Simulation summary

* ordered Sc₀.₁₂₅Ga₀.₁₂₅Al₀.₇₅N (space group P1): PET-OMAD-S (machine-learned potential) formation energy per atom -1.38 eV/atom
* Cd₂Te₃Zn (112̄0) (space group P3m1), 4.6 Å thin film: rev-vdW-DF2 calculated min. direct gap 1.886 eV
* ordered Zr₀.₅Ti₀.₅O₂ (1 0 0) (space group I4̄m2), 3.9 Å thin film: DFT-PBE average nearest-neighbor distance 1.910 Å, slab thickness between the outermost nuclei 3.258 Å, shortest interatomic distance d_min 1.792 Å
* Al₂Ba₃Si₂, (010)-oriented film, ≈10 Å thick, Ba → La substitution at the outermost Ba sites: optB86b-vdW DOS near EF (about ±0.2 eV) 0.734 states/eV per atom
* O₄TiW (1 0 0) (space group Pmn2₁), 5.7 Å thin film: DFT-r2SCAN calculated min. direct gap 0.368 eV
* PbSc₃ (1 0 0) (space group I4/mmm), 6.5 Å thin film: rVV10 (remark: doubtful: it includes the strain energy of another functional's geometry) E_surf 1.22 J/m2
* ilmenite-type GeMgO₃, neutral oxygen vacancy defect, 40-atom host supercell: DFT-PBEsol mean outward displacement of first-shell atoms from the defect site 0.001 Å, max. displacement of host atoms 0.292 Å
* AsB₆P₂Sb₃ (space group P31m): DFT-PBE (remark: doubtful) average high-frequency dielectric constant 10.46, directionally averaged long-wavelength refractive index 3.235
* ordered In₀.₂Ga₀.₈As₀.₂P₀.₈ (space group I4̄): GFN1-xTB (tight binding) atomic volume 23.1 Å³ per atom
* W, (110)-oriented film, approximately 11 Å thick: optB86b-vdW DOS near EF (about ±0.2 eV) 0.696 states/eV per atom
* NaTl-type CdLi (1 1 1) (space group Fd3̄m), 11.6 Å thin film: DFT-PBEsol DOS near EF (about ±0.2 eV) 0.405 states/eV per atom
* Ag₂Al₅Co (space group P3̄m1): DFT-PBE a 2.879 Å, c-axis lattice parameter 17.46 Å
* CGaMo₂ MAX phase (space group P6₃/mmc), neutral molybdenum vacancy defect, 32-atom supercell, referenced to the pure elements: DFT (LDA) (remark: doubtful: it includes the strain energy of another functional's geometry) ΔEf 1.67 eV
* α-O₄Sr₂V (0 0 1), 6.3 Å thin film: r²SCAN+rVV10 DOS near EF (about ±0.2 eV) 0.372 states/eV per atom, near-EF spin polarization 95.11 %, maximum local spin moment 0.771 μ_B
* ordered In₀.₇₅Al₀.₂₅P₀.₇₅As₀.₂₅ (space group Pm), neutral indium vacancy defect (site 1 of 3), 32-atom host supercell: DFT-HSE06 (remark: doubtful: the step to a band edge, which was taken from another method's bands, may not hold here) calculated widest DOS gap near the Fermi level EF 0.898 eV, calculated occupied-unoccupied gap 0.313 eV
* AlPbRh₄Zr₂ (space group R3̄m), scandium at the zirconium position, substituted fraction x = 1/8: DFT-PBEsol a 4.475 Å, c-axis lattice parameter 22.70 Å, mean dopant–neighbour distance over the 7 closest atoms 2.723 Å, volume change per atom -0.516 %
* As₄CaMgZn₄ (space group P2/m), lutetium at the calcium position, substituted fraction x = 1/4: DFT-PBEsol a 6.711 Å, cell parameter along the b axis 4.074 Å, c-axis lattice parameter 7.114 Å, mean dopant–neighbour distance over the 6 closest atoms 2.873 Å, volume change per atom -0.530 %
* HfS₂Se₂Ta (space group P2/m): PBE+D3(BJ) formation energy per atom -1.23 eV/atom
* AuCoSi₂ (0 1 0) (space group Pmn2₁), 11.0 Å thin film: DFT-PBE vacuum work function 4.80 eV
* rammelsbergite (NiAs2) (space group Pnnm), (001) surface, 3.6 Å film: DFT-r2SCAN DOS near EF (about ±0.2 eV) 0.601 states/eV per atom
* ordered GeS₀.₂₅Se₀.₅Te₀.₂₅ (space group Pm): HSE06@PBE calculated widest DOS gap near the Fermi level EF 1.046 eV, calculated occupied-unoccupied gap 1.046 eV
* LiSbTe₂ (space group P3̄m1), neutral antimony self-interstitial, 36-atom host supercell: DFT-PBEsol calculated occupied-unoccupied gap 0.000 eV
* FeNi, (101)-oriented film, approximately 10 Å thick, {111} in cubic notation, with ruthenium replacing the outermost iron: DFT-PBEsol calculated band gap 0.00 eV
* hexagonal Ge₂Sb₂Te₅ (space group P3̄m1), silicon at the antimony position, substituted fraction x = 1/8: r²SCAN+rVV10 (remark: doubtful) energy of substitution 0.58 eV